Crystal & Symmetry & System & Theory & Remark & Surface formation energy [J m⁻²] \\
\hline
Au3 Bi1 Sn2(100) slab & P2_1/m & slab thickness = 14.4 Å & r2SCAN+SOC & doubtful: it includes the strain energy of another functional's geometry & 0.4 \\
Hf1 Ru4 Zr5(110) slab & P4/mmm & slab thickness = 6.9 Å & r2SCAN+SOC & doubtful: it includes the strain energy of another functional's geometry & 2.1 \\
NaCl-type neptunium arsenide(001) slab & - & slab thickness = 11.4 Å & PET-OMat-S (machine-learned potential) & - & 0.8 \\
La2ZnPtO6 & R-3 & (11-20) surface, 8.5 Å film & HSE06 hybrid DFT & - & 1.2 \\
Si1 Ta1 Zr1(100) slab & P4/nmm & slab thickness = 7.6 Å & HISS & doubtful: it includes the strain energy of another functional's geometry & 2.8 \\
Al3 Fe2 Pt1(101) slab & P4/mmm & slab thickness = 11.0 Å & MACE-MPA-0 (machine-learned potential) & - & 2.0 \\
N2 Ni1 Y2(110) slab & I4/mmm & slab thickness = 9.7 Å & r2SCAN+rVV10 & - & 1.4 \\
Cl2 Cs1 F1 Hg1(010) slab & P2_1/m & slab thickness = 9.0 Å & optB88-vdW & doubtful: it includes the strain energy of another functional's geometry & 0.3 \\
Ca1 Mn1 Ni1 P2(100) slab & I-4m2 & slab thickness = 3.8 Å & MACE-MPA-0 (machine-learned potential) & - & 1.2 \\
Ba1 Sc1 Sn1(100) slab & P4/nmm & slab thickness = 12.4 Å & DFT (PBEsol) & - & 0.8 \\
Ba1 Ga1 H1 Sn1(11-20) slab & P3m1 & slab thickness = 11.3 Å & MS-B86bl & doubtful: it includes the strain energy of another functional's geometry & 0.6 \\
ScPd2Cu & I4/mmm & (100) surface, 10.1 Å film & r2SCAN meta-GGA & - & 1.7 \\
LaCu2GaSn & P4/nmm & (100) surface, 4.4 Å film & SevenNet-0 (machine-learned potential) & doubtful: the cells may differ in a second way, such as a distortion that only some of them made, so their differences needn't come from the stated change & 0.9 \\
Sc2HfGe2 & P4/mbm & (100) surface, 10.7 Å film & HSEsol & doubtful: it includes the strain energy of another functional's geometry & 2.1 \\
Al1 Cu5 Ni6(001) slab & Immm & slab thickness = 16.0 Å & DFT (PBEsol) & - & 2.3 \\
N3 Sc1 Y2(11-20) slab & P-3m1 & slab thickness = 6.7 Å & DFT-LDA & doubtful: it includes the strain energy of another functional's geometry & 2.3 \\